Calculated properties

PdScSn (P-62c, #190), neutral V_Sn, 36-site supercell; DFT-r2SCAN; average nearest-neighbor outward relaxation at the defect site: -0.022 angstrom; largest atomic shift in the host crystal: 0.134 angstrom
Ca3Ir2B (C2/c), neutral Ca-on-Ir antisite, 24-atom cell; DFT-r2SCAN; average nearest-neighbor outward relaxation at the defect site: 0.281 angstrom; largest atomic shift in the host crystal: 1.294 angstrom
YSc2Al3N6 (P-3m1), neutral Sc-on-Y antisite, 48-atom cell; DFT-r2SCAN; average nearest-neighbor outward relaxation at the defect site: -0.065 angstrom; largest atomic shift in the host crystal: 0.066 angstrom
La4Mg3Zn (P4/mmm, #123), neutral V_La (14-fold site), 32-site supercell; DFT-r2SCAN; average nearest-neighbor outward relaxation at the defect site: -0.058 angstrom; largest atomic shift in the host crystal: 0.874 angstrom
InN6Sc2Y3 (P4mm, #99), neutral Y_In, 48-site supercell; DFT-r2SCAN; average nearest-neighbor outward relaxation at the defect site: 0.018 angstrom; largest atomic shift in the host crystal: 0.046 angstrom
Ge3SeSnTe3 (Cm, #8), neutral V_Te (next to 4 Ge and 2 Sn), 48-site supercell; DFT-HSE06; average nearest-neighbor outward relaxation at the defect site: -0.041 angstrom; largest atomic shift in the host crystal: 0.457 angstrom
Al5CoCr (P4/mmm, #123), neutral V_Co, 28-site supercell; DFT-r2SCAN; average nearest-neighbor outward relaxation at the defect site: 0.003 angstrom; largest atomic shift in the host crystal: 0.026 angstrom
Sn5Ge3Si4 (P1), neutral Si vacancy (next to 1 Si and 3 Sn), 24-atom cell; DFT-r2SCAN; average nearest-neighbor outward relaxation at the defect site: -0.341 angstrom; largest atomic shift in the host crystal: 1.049 angstrom
BrPZn2 (I-42d, #122), neutral P_Br, 32-site supercell; DFT-r2SCAN; average nearest-neighbor outward relaxation at the defect site: -0.334 angstrom; largest atomic shift in the host crystal: 0.343 angstrom
Al4IrPt3Sr2 (P-4m2, #115), neutral V_Pt (4-fold site), 30-site supercell; DFT-r2SCAN; average nearest-neighbor outward relaxation at the defect site: -0.164 angstrom; largest atomic shift in the host crystal: 0.185 angstrom
HgMgSe2 (P1, #1), neutral V_Hg (site 1 of 2), 32-site supercell; DFT-HSE06; average nearest-neighbor outward relaxation at the defect site: -0.442 angstrom; largest atomic shift in the host crystal: 1.919 angstrom
Si2Sn3 (Imma, #74), neutral Sn_Si (site 1 of 2), 30-site supercell; DFT-r2SCAN; average nearest-neighbor outward relaxation at the defect site: 0.179 angstrom; largest atomic shift in the host crystal: 0.186 angstrom
Al5CuNi2 (R3m, #160), neutral V_Ni (12-fold site), 32-site supercell; DFT-r2SCAN; average nearest-neighbor outward relaxation at the defect site: -0.027 angstrom; largest atomic shift in the host crystal: 0.066 angstrom
Cs2Li2ThSe4 (C2/m), neutral Li-on-Se antisite (3-fold site), 27-atom cell; DFT-r2SCAN; average nearest-neighbor outward relaxation at the defect site: 0.097 angstrom; largest atomic shift in the host crystal: 0.418 angstrom
CsIn5S8 (C2/m, #12), neutral V_S (site 4 of 4), 28-site supercell; DFT-r2SCAN; average nearest-neighbor outward relaxation at the defect site: -0.228 angstrom; largest atomic shift in the host crystal: 0.559 angstrom
AuRh2Y3Zn3 (P31m, #157), neutral V_Rh, 27-site supercell; DFT-r2SCAN; average nearest-neighbor outward relaxation at the defect site: 0.043 angstrom; largest atomic shift in the host crystal: 0.084 angstrom